When Al2Pb in P-3m1 is calculated with EAM (force field), the G_VRH is 10.84 GPa, the Young's modulus (Voigt–Reuss–Hill average) is 30.64 GPa, the stiffness matrix element C11 is 73.65 GPa, the stiffness matrix element C12 is 48.64 GPa, the stiffness matrix element C13 is 52.08 GPa and the stiffness matrix element C33 is 76.78 GPa. We ran DFT-PBEsol on MgS in F-43m and found that its G_VRH is 18.12 GPa, its Young's modulus (Voigt–Reuss–Hill average) is 49.25 GPa, its stiffness matrix element C11 is 70.97 GPa, its stiffness matrix element C12 is 51.86 GPa and its stiffness matrix element C44 is 27.77 GPa.